crystal & system & theory & remark & Hf 4f7/2 XPS binding energy referred to the vacuum level of the surface before adsorption and calibrated to a single measured peak [eV] \\
\hline
hydroxylated monoclinic HfO2(-111), with 2.3 terminal OH and 2.3 bridging OH per nm² & surface Hf atom (bonded to 6 O, and to O of the adsorbate; 1.9 Å below the adsorbate-free surface's top heavy atom) beside the adsorbed product of the step O-Hf(NEt2)3* + H2O → O-Hf(NEt2)2(OH)* + HNEt2 (earlier: Hf(NEt2)4 binds at O-H and loses NEt2 as HNEt2), coverage 0.76 per nm² & HSE06 ΔSCF on r²SCAN+rVV10 geometries & its lab check passed, but had no case like this; its calibration, in a metal, may not carry over; the product may have lower forms; less sure for a transition metal in a compound & 21.31 \\